When LiIn5Te8 [P-42m] is calculated with DFT-r2SCAN, the ε_inf is 8.42.
We ran DFT-r2SCAN on monoclinic Li2HPO4 [No. 4] and found that its ε_inf is 2.28, its frequency of the lowest Γ-point optical mode is 82 cm⁻¹ and its highest optical phonon frequency for q → 0 including the nonanalytic term is 3067 cm⁻¹.
We ran DFT-HSE06 on rhombohedral AuSiP [No. 160] and found that its ε_inf is 11.08, its frequency of the lowest Γ-point optical mode is 109 cm⁻¹ and its highest optical phonon frequency for q → 0 including the nonanalytic term is 565 cm⁻¹.
We ran DFT-r2SCAN on trigonal Re2TlNaO8 [No. 164] and found that its ε_inf is 2.71.
We ran DFT-r2SCAN on PaO(IO4) [P212121] and found that its ε_inf is 5.36, its frequency of the lowest Γ-point optical mode is 50 cm⁻¹, its highest optical phonon frequency for q → 0 including the nonanalytic term is 815 cm⁻¹, its mean wavenumber of the polar vibrational modes is 113 cm⁻¹ and its ionic contribution to the static dielectric constant is 39.7.
We ran DFT-r2SCAN on RbBi3O4Cl2 [P4/mmm] and found that its ε_inf is 4.60.
We ran DFT-r2SCAN on Ba2Ca(BO3)2 [R-3m] and found that its ε_inf is 3.24, its frequency of the lowest Γ-point optical mode is 39 cm⁻¹ and its highest optical phonon frequency for q → 0 including the nonanalytic term is 1334 cm⁻¹.
When orthorhombic CdAgLuSe3 [No. 44] is calculated with DFT-r2SCAN, the ε_inf is 8.85.
When orthorhombic MgCa2P2 [No. 62] is calculated with DFT-r2SCAN, the ε_inf is 7.22.
When orthorhombic ordered Sc0.5Ga0.5N [No. 26] is calculated with DFT-r2SCAN, the ε_inf is 5.94.
We ran DFT-HSE06 on orthorhombic BiCaO2Br [No. 63] and found that its ε_inf is 4.09, its frequency of the lowest Γ-point optical mode is 47 cm⁻¹ and its highest optical phonon frequency for q → 0 including the nonanalytic term is 603 cm⁻¹.
When orthorhombic AgCa2LiP2 [No. 62] is calculated with DFT-r2SCAN, the ε_inf is 9.06, the frequency of the lowest Γ-point optical mode is -13 cm⁻¹ and the highest optical phonon frequency for q → 0 including the nonanalytic term is 496 cm⁻¹.
When monoclinic K2RbF7 [No. 12] is calculated with DFT-r2SCAN, the ε_inf is 2.65.
We ran DFT-r2SCAN on monoclinic TlC2O2 [No. 12] and found that its ε_inf is 4.32.
We ran DFT-r2SCAN on monoclinic V2CaO6 [No. 12] and found that its ε_inf is 3.92.
When zircon-type ZrSiO4 is calculated with DFT-r2SCAN, the ε_inf is 3.87, the frequency of the lowest Γ-point optical mode is 138 cm⁻¹, the highest optical phonon frequency for q → 0 including the nonanalytic term is 1100 cm⁻¹ and the mean wavenumber of the polar vibrational modes is 313 cm⁻¹. Experimentally, it has an electronic permittivity of 3.84 (zircon, at optical frequencies, approximate).